[ωB97M-V//ωB97X-D3(BJ)] gaseous Ti(OEt), name: ethoxotitanium (remark: a ground state's spin is unsure): change in the cation's energy on relaxing from the neutral's geometry = -0.20 eV, change in the anion's energy on relaxing from the neutral's geometry = -0.06 eV
[PBEsol ΔSCF on r2SCAN+rVV10 geometries] amorphous HfO2 surface at a coverage of 6.7 OH per nm², O atom (in CO2; bonded to C; accepting an H bond from O) of reacted CO2 (turned into CHO3 (with OH from the slab, on Hf)), coverage 0.84 per nm² (remark: its lab check passed, but had no case like this; one small patch, and a learned potential made the glass; other products may be lower): core-level O 1s binding energy (from the vacuum level of the adsorbate-free surface, calibrated to one measured line) = 535.92 eV, core-level O 1s binding-energy shift (relative to the substrate's own line) = 1.41 eV
[HSE06] SrCu2Sn2 in C2/m, r2SCAN structure, axes b < c < a: product ρλ of resistivity and mean free path (constant mean free path, from the conductivity's mean over directions) = 16.0 ×10⁻¹⁶ Ω m²
[TASK on r2SCAN+rVV10 geometries] a shorted capacitor of wurtzite Al0.67Sc0.33N (0001) between Pt(001) electrodes, 8 cation planes thick, ordered alloy with zigzag chains of the rarer cation, fcc Pt strained to fit the film, abrupt single-domain model (remark: the same calculation in HSE06 missed its lab check; the electrode is strained by up to 5.8%): electron barrier (interface that the polarization points away from) = 2.31 eV, electron barrier (interface that the polarization points toward) = 2.52 eV, hole barrier (interface that the polarization points away from) = 1.53 eV, hole barrier (interface that the polarization points toward) = 1.32 eV
[r2SCAN+rVV10] bare CoSi2(111), ending in a Si-Co-Si trilayer, Mo atom (in Cl3Mo; bonded to 3 Cl, and to 4 Si and 3 Co of the surface) of reacted MoCl5 (split into Cl3Mo (on Co and Si), Cl (on Co and Si) and Cl (on Si)), coverage 0.91 per nm² (remark: other products may be lower): shortest bond length Mo-Cl = 2.60 Å, longest bond length Mo-Cl = 2.70 Å, shortest bond length Mo-Si (to the surface) = 2.40 Å, longest bond length Mo-Si (to the surface) = 2.48 Å, shortest bond length Mo-Co (to the surface) = 2.57 Å, longest bond length Mo-Co (to the surface) = 2.60 Å
[r2SCAN+rVV10] zinc-blende ZnS(110), with one H2S for each top Zn, a third of them split into SH and H, reaction S-H* + HfCl4 → S-HfCl3* + HCl (first ligand exchange), 1.22 nm² cell (remark: this method missed its lab check on barriers): activation barrier (from the adsorbed state) = 0.74 eV, transition-state energy (relative to the separated reactants) = -0.33 eV, reverse barrier (from the adsorbed products) = 0.02 eV, overall barrier (largest rise from any state to a later one, desorption included) = 0.99 eV
[HSE06+rVV10 on r2SCAN+rVV10 geometries] Pd adatom on free-standing 1H-MoS2 monolayer with a θ = 21.8° 5-7 tilt GB featuring S-S bonds (remark: not checked against measurements; a trap on the path costs more to leave; assumes that the spin changes freely; leaving the opening costs more): barrier to pass through the sheet from where it lands = 0.66 eV
[PBE0-D3(BJ)] gas-phase reaction WCl4 + NH3 → WCl3(NH2) + HCl (remark: not checked against measurements; the saddle lies below the separated products; the barrier from the reactants' complex may be much higher): activation enthalpy at 298 K (one step, from separated reactants) = 41.4 kJ/mol, activation entropy at 298 K and 1 bar (one step, from separated reactants) = -134 J/(mol K)